crystal	space group	system	theory	remark	result
VSn2S5Se	P3m1	-	HSEsol	-	maximum local spin moment 1.615 μ_B
trigonal F$_{6}$MoPb	P312, no. 149	[0001] axis strained uniaxially by -1.5%	r2SCAN meta-GGA	-	maximum local spin moment 1.713 μ_B; strain-induced change in total energy 0.161 meV atom⁻¹; σ (uniaxial, tension positive) -0.380 GPa
tetragonal Ag$_{3}$F$_{7}$Ni$_{2}$	I4/mmm, no. 139	pressurized to 16 GPa	MS2	-	maximum local spin moment 1.779 μ_B
orthorhombic Cr$_{2}$IrO$_{8}$P	Cmmm, no. 65	-	HSE06 hybrid DFT	doubtful	maximum local spin moment 2.759 μ_B